{"formula": "orthorhombic SnCuNiPd", "sg": "Pmmm, No. 47", "xc": "r2SCAN", "lowest zone-center optical phonon frequency (negative if imaginary) [cm⁻¹]": 112.0}
{"formula": "C4H12Br4FeN", "sg": "F-43m", "xc": "SevenNet-l3i5+D3(BJ) (machine-learned potential)", "lowest zone-center optical phonon frequency (negative if imaginary) [cm⁻¹]": 38.35}
{"formula": "trigonal AgCo₄Al₃", "sg": "P3m1, No. 156", "xc": "PET-OMat-S (machine-learned potential)", "lowest zone-center optical phonon frequency (negative if imaginary) [cm⁻¹]": 53.49}
{"formula": "rhombohedral Ga₂CdAsPO₇", "sg": "R3, No. 146", "xc": "SevenNet-0+D3(BJ) (machine-learned potential)", "lowest zone-center optical phonon frequency (negative if imaginary) [cm⁻¹]": -80.07}
{"formula": "tetragonal In₆NiCuPd₈", "sg": "I4/mmm, No. 139", "xc": "SevenNet-l3i5 (machine-learned potential)", "lowest zone-center optical phonon frequency (negative if imaginary) [cm⁻¹]": 17.22}
{"formula": "ZnSc2CSn", "sg": "P4/mmm", "xc": "PBEsol", "lowest zone-center optical phonon frequency (negative if imaginary) [cm⁻¹]": 59.55}
{"formula": "tetragonal Au₂SrP₂", "sg": "I4/mmm, No. 139", "xc": "HSE06", "lowest zone-center optical phonon frequency (negative if imaginary) [cm⁻¹]": -83.18}
{"formula": "monoclinic AgTa₅", "sg": "C2/m, No. 12", "xc": "EAM (force field)", "remark": "doubtful: it relaxed to a cell whose proportions differ from the given one's by over 8%", "lowest zone-center optical phonon frequency (negative if imaginary) [cm⁻¹]": 72.90}
{"formula": "cubic Co₄NbTi", "sg": "F4̄3m, No. 216", "xc": "MACE-MPA-0 (machine-learned potential)", "lowest zone-center optical phonon frequency (negative if imaginary) [cm⁻¹]": 69.99}
{"formula": "orthorhombic CaKClBr₂", "sg": "Cmcm, No. 63", "xc": "PET-MAD-S 1.6 (machine-learned potential)", "lowest zone-center optical phonon frequency (negative if imaginary) [cm⁻¹]": 44.61}
{"formula": "monoclinic RhK₃ClF₅", "sg": "Cm, No. 8", "xc": "PBEsol", "lowest zone-center optical phonon frequency (negative if imaginary) [cm⁻¹]": -51.80, "mean high-frequency relative permittivity": 2.176, "long-wavelength index of refraction (isotropic average)": 1.475}
{"formula": "orthorhombic SnH₃Br", "sg": "Cmc2₁, No. 36", "xc": "MACE-MPA-0+D3(BJ) (machine-learned potential)", "remark": "doubtful: it relaxed to a cell whose proportions differ from the given one's by over 8%", "lowest zone-center optical phonon frequency (negative if imaginary) [cm⁻¹]": 36.99}
{"formula": "hexagonal Mg₃Pd₂Y", "sg": "P6/mmm, No. 191", "xc": "HSE06", "lowest zone-center optical phonon frequency (negative if imaginary) [cm⁻¹]": 77.47}
{"formula": "orthorhombic Co₂Y₂Mg₃", "sg": "Cmmm, No. 65", "xc": "PBEsol", "lowest zone-center optical phonon frequency (negative if imaginary) [cm⁻¹]": 94.36}
{"formula": "monoclinic PtGe₃SSe₃", "sg": "Cm, No. 8", "xc": "PBEsol", "lowest zone-center optical phonon frequency (negative if imaginary) [cm⁻¹]": 19.64}
{"formula": "orthorhombic Au₃Ag₂Pd₄", "sg": "Immm, No. 71", "xc": "PET-MAD-S 1.6 (machine-learned potential)", "lowest zone-center optical phonon frequency (negative if imaginary) [cm⁻¹]": 84.06}
{"formula": "rhombohedral Mo₄V₃", "sg": "R3̄, No. 148", "xc": "PET-OMAD-S (machine-learned potential)", "lowest zone-center optical phonon frequency (negative if imaginary) [cm⁻¹]": 161.6}
{"formula": "tetragonal In₂RhV₅", "sg": "P4̄m2, No. 115", "xc": "MACE-MPA-0 (machine-learned potential)", "lowest zone-center optical phonon frequency (negative if imaginary) [cm⁻¹]": 57.31}
{"formula": "Ti2Mn2Ni2GaAl", "sg": "P-4m2", "xc": "PET-OMat-S (machine-learned potential)", "lowest zone-center optical phonon frequency (negative if imaginary) [cm⁻¹]": 159.7}
{"formula": "Ca2BO3F", "sg": "R-3c", "xc": "PET-OMat-S (machine-learned potential)", "lowest zone-center optical phonon frequency (negative if imaginary) [cm⁻¹]": 23.04}
{"formula": "trigonal Zn₄S₂SeTe", "sg": "P3m1, No. 156", "xc": "Stillinger-Weber (force field)", "lowest zone-center optical phonon frequency (negative if imaginary) [cm⁻¹]": 55.70}
{"formula": "cubic AlLiAgSc", "sg": "F4̄3m, No. 216", "xc": "PBEsol", "lowest zone-center optical phonon frequency (negative if imaginary) [cm⁻¹]": 183.0}
{"formula": "tetragonal Zn₃AuTi₄", "sg": "P4/mmm, No. 123", "xc": "PBEsol", "lowest zone-center optical phonon frequency (negative if imaginary) [cm⁻¹]": 65.90}
{"formula": "monoclinic CuNi₃Co₃", "sg": "Cm, No. 8", "xc": "MACE-MPA-0 (machine-learned potential)", "lowest zone-center optical phonon frequency (negative if imaginary) [cm⁻¹]": 128.9}
{"formula": "tetragonal Ni₄PdMnFe₂", "sg": "P4/mmm, No. 123", "xc": "r2SCAN", "lowest zone-center optical phonon frequency (negative if imaginary) [cm⁻¹]": 122.1}
{"formula": "hexagonal VLa₃Sb₅", "sg": "P6₃/mcm, No. 193", "xc": "PET-OMat-S (machine-learned potential)", "lowest zone-center optical phonon frequency (negative if imaginary) [cm⁻¹]": 38.06}
{"formula": "tetragonal CaTeSe₂", "sg": "P4mm, No. 99", "xc": "PBEsol", "lowest zone-center optical phonon frequency (negative if imaginary) [cm⁻¹]": 50.96}
{"formula": "PbCuF4", "sg": "C2/m", "xc": "SevenNet-0 (machine-learned potential)", "lowest zone-center optical phonon frequency (negative if imaginary) [cm⁻¹]": 77.98}
{"formula": "tetragonal Cr₂Zr₃C₂N₃", "sg": "I4mm, No. 107", "xc": "PET-OMat-S (machine-learned potential)", "lowest zone-center optical phonon frequency (negative if imaginary) [cm⁻¹]": 37.94}
{"formula": "monoclinic AuPd₅", "sg": "C2/m, No. 12", "xc": "EAM (force field)", "lowest zone-center optical phonon frequency (negative if imaginary) [cm⁻¹]": 76.62}
{"formula": "hexagonal Cu₃V", "sg": "P6₃/mmc, No. 194", "xc": "HISS", "remark": "not the ground state", "lowest zone-center optical phonon frequency (negative if imaginary) [cm⁻¹]": 90.70}
{"formula": "ZrFeZn5", "sg": "P4/mmm", "xc": "PET-OMat-S (machine-learned potential)", "lowest zone-center optical phonon frequency (negative if imaginary) [cm⁻¹]": 64.21}